## tricarbonyl(2,3-dimethylbutadiene)ruthenium adsorbed on Ru(0001), with a quarter layer of O in hcp hollows (2×2), coverage 0.99 per nm², intact
r2SCAN+rVV10 results
remark: at best metastable, as a reacted form is lower in r2SCAN+rVV10
shortest bond length between adsorbate Ru and surface Ru: 2.72 angstrom
shortest bond length between an C atom of the adsorbate and an Ru atom of the surface: 2.17 angstrom
shortest bond length between an O atom of the adsorbate and an Ru atom of the surface: 2.14 angstrom
maximum change in C–O bond length upon adsorption: 0.095 angstrom
maximum change in Ru–C bond length upon adsorption: 0.089 angstrom
largest adsorption-induced change in C-C bond length: -0.011 angstrom